Simulation summary

Task: estimate the r2SCAN+rVV10 result for C16H12F4N2O3S [P-1].
Answer: average atomic basin volume of carbon from Bader analysis 8.9 Å3, average atomic basin volume of hydrogen from Bader analysis 5.2 Å3, average atomic basin volume of oxygen from Bader analysis 16.2 Å3, average atomic basin volume of nitrogen from Bader analysis 13.0 Å3, average atomic basin volume of sulfur from Bader analysis 27.4 Å3 and average atomic basin volume of fluorine from Bader analysis 14.9 Å3